Calculations on a Ga atom (neighbours O at 1.85, 1.87, 1.96 and 2.11 Å; H at 1.61 Å; nearest metal Ga at 2.72 Å; 1.61 Å from the defect) at interstitial H (charge -1; as H on metal; nearest metals Ga at 1.6 Å, Ga at 1.8 Å, Ga at 2.6 Å, Zn at 2.7 Å and Zn at 3.4 Å) in low-density amorphous InGaZnO4 (5.24 g/cm³) with r²SCAN (remark: such values missed their lab check; a learned potential made the glass; usually not the lowest form at this charge) yield a ⁷¹Ga C_Q of -22.4 MHz and a η (EFG) of 0.20. With LAK on r2SCAN geometries, we obtain for a Ga atom (bonded to 4 O at 1.83 to 1.86 Å) in non-crystalline Ga2O3 (quenched, defect-free, sample ID 1) (remark: such values missed their lab check; a learned potential made the glass) a ⁷¹Ga C_Q of -16.9 MHz.